Simulation summary

formula	symmetry	theory	result
tetragonal strontium silver oxide SrAg₂O₂	I4₁/amd	r²SCAN	magnetic moment per atom 0.00 μB per atom
trigonal W₂B₂Se₅S	P3m1	HSE	theoretical band gap E_g 1.78 eV